Calculated properties

Compound, System, Method, Remark, Result
"thermal ALD of MoSi2 on the Si-terminated MoSi2(10-11) surface of the hexagonal phase, with MoO2Cl2, Si2Cl6 and H2 as first, second and third reactants", "doses: 10 Pa for 2 s then 100 Pa for 10 s then 100 Pa for 10 s, with 5 s purges", a mean-field microkinetic model on rev-vdW-DF2 (worse than guessing on published processes), "this model missed its lab check; some by-products' volatility is assumed; saturation is unsure, as dense layers rebuild the surface; no growth of MoSi2, with solid SiO2 favoured; that may be false, as this functional puts deposition too far uphill", net per-cycle Mo growth at 100 °C 0.013 atoms/nm²; net per-cycle Si growth at 100 °C 0.00 atoms/nm²; net per-cycle Mo growth at 200 °C 0.00 atoms/nm²; net per-cycle Si growth at 200 °C 0.00 atoms/nm²; net per-cycle Mo growth at 300 °C 0.00 atoms/nm²; net per-cycle Si growth at 300 °C 0.00 atoms/nm²
thermal ALD growth of Mo on the Mo(321) surface by alternating Mo(η6-C6H5Et)2 and H2O pulses, "doses: 10 Pa for 2 s then 100 Pa for 10 s, with 5 s purges, PhEt: ethylbenzene", a mean-field microkinetic model on RPBE//rev-vdW-DF2 (worse than guessing on published processes), "this model missed its lab check; every site acts as a step edge in the model; the precursor already loosens a ligand as it lands; the model has no sink for the precursor's carbon, so any that stays limits growth; saturation is unsure, as dense layers rebuild the surface; no growth of Mo, with solid Mo2C favoured; that may be false, as this functional puts deposition too far uphill; a gap in growth may be false, as a full layer can jam in the model", net per-cycle Mo growth at 100 °C 0.00 atoms/nm²
"thermal-mode ALD of Mo5Si3, step 1 MoF6, step 2 Si2Cl6, step 3 H2, on the Si-terminated Mo5Si3(110) growth surface", "doses: 10 Pa for 2 s then 100 Pa for 10 s then 100 Pa for 10 s, with 5 s purges", a mean-field microkinetic model on optB88-vdW//rev-vdW-DF2 (worse than guessing on published processes), "this model missed its lab check; saturation is unsure, as dense layers rebuild the surface; no growth of Mo5Si3; that may be false, as this functional puts deposition too far uphill", net per-cycle Mo growth at 100 °C 0.00 atoms/nm²; net per-cycle Si growth at 100 °C -0.0063 atoms/nm²; net per-cycle Mo growth at 200 °C 0.00 atoms/nm²; net per-cycle Si growth at 200 °C 0.00 atoms/nm²; net per-cycle Mo growth at 300 °C 0.00 atoms/nm²; net per-cycle Si growth at 300 °C 0.00 atoms/nm²
"thermal ALD of Mo2N on Mo/N-terminated β-Mo2N(001) from MoF5, then (CH3)3CNH2", "doses: 10 Pa for 2 s then 100 Pa for 10 s, with 5 s purges", a mean-field microkinetic model on optB88-vdW//rev-vdW-DF2 (worse than guessing on published processes), "this model missed its lab check; the model lacks some of a nitride's states, so a lack of growth may be false; growth from the precursor alone may be false; no growth of Mo2N; that may be false, as this functional puts deposition too far uphill; the outcome rests on a by-product's vapour pressure, which is very unsure", net per-cycle Mo growth at 200 °C 0.00 atoms/nm²; net per-cycle N growth at 200 °C 0.00 atoms/nm²